Computed values

Formula  Case  Functional  Remark  net Rh growth per cycle at 100 °C [atoms/nm²]  net Rh growth per cycle at 200 °C [atoms/nm²]  net Rh growth per cycle at 300 °C [atoms/nm²]
thermal ALD of Rh on Rh(100) from [RhCl(PF3)2]2, then O2  doses: 10 Pa for 2 s then 100 Pa for 10 s, with 5 s purges  a mean-field microkinetic model on rev-vdW-DF2 (worse than guessing on published processes)  this model missed its lab check; saturation is unsure, as dense layers rebuild the surface; no growth of Rh, with solid RhO2 favoured; that may be false, as this functional puts deposition too far uphill  0.00  0.00  0.00